First-principles data

| compound | space group | system | functional | theoretical direct gap E_g,dir [eV] | expt. |
|---|---|---|---|---|---|
| RhSbO4 | P21/c | (010) surface, 9.2 Å film | r2SCAN+rVV10 | 0.727 | - |
| Cs3BP2 | C2/c | - | LDA | 1.581 | - |
| TlCuS | P4/nmm, No. 129 | - | HSEsol | 1.514 | - |
| cadmium(II) selenide (100) | Pmmn, No. 59 | 10.8 Å film | r²SCAN | 1.769 | bulk CdSe (P63mc): band gap = 1.7 eV (300 K) |
| SrMg2I6 | C2/m, No. 12 | - | r2SCAN+D3(BJ) | 3.927 | - |
| In2GaP2As (100) | I-4m2, No. 119 | 8.2 Å film | r²SCAN | 1.358 | - |
| barium aluminum sulfide | I422, No. 97 | - | HSEsol+SOC | 4.798 | BaAl2S4 (cubic, Pa-3): band gap = 4.1 eV |
| ScNbCo2Sb2 | Pmn21 | - | HSE | 1.300 | - |
| tantalum(III) nitride (110) | I4_1md, No. 109 | 5.1 Å film | HISS+SOC | 1.000 | - |
| ordered In0.6Ga0.4As0.8Sb0.2 (010) | Cm, No. 8 | 4.2 Å film | GGA-PBEsol | 1.558 | - |
| RbKSb2S4 | C2 | (100) surface, 7.6 Å film | TASK | 2.778 | - |
| HfSn4SSe9 | Cm, No. 8 | ultrathin sheet, 2 layers | HSE06+D3 | 1.461 | - |
| SrBeSbH (11-20) | P3m1, No. 156 | 12.6 Å film | HSE | 2.131 | - |
| As2O3 | C2 | sheet, 2 layers | HSE06+D3 | 5.400 | bulk As2O3 (monoclinic, P21/c): band gap = 4.0 eV |
| Ca2PbBr6 (10-11) | P-31m, No. 162 | 9.0 Å film | HSE | 4.555 | - |
| Cu2HfS3 (100) | P2_1/m, No. 11 | 18.1 Å film | HSE12s+SOC | 1.570 | - |
| BaCuSF | P4/nmm | - | r²SCAN | 1.856 | band gap = 3.2 eV (P4/nmm, 298 K, bulk, undoped) |
| vacancy-ordered double perovskite Rb2ZrCl6 | Fm-3m | (111) surface, 5.8 Å film | GGA-PBEsol | 3.747 | - |
| Ba2Bi2O2Te3 (010) | C2/m, No. 12 | 8.7 Å film | HSE | 1.726 | - |
| Ga2GeSe (110) | I-42d, No. 122 | 6.1 Å film | HISS | 1.003 | - |
| MgV2O2F8 | C2/m | sheet, 1 layer | HISS | 6.468 | - |
| SrAuAs (11-20) | P6_3/mmc, No. 194 | 8.9 Å film | HISS | 1.108 | - |
| KNa2Sb | Fm-3m | (110) surface, 8.2 Å film | HISS | 0.869 | KNa2Sb (cubic, Fm-3m): band gap = 1.0 eV (p-type photocathode) |
| Cd5ZnS2Se4 | P31m, No. 157 | - | HSE | 1.882 | - |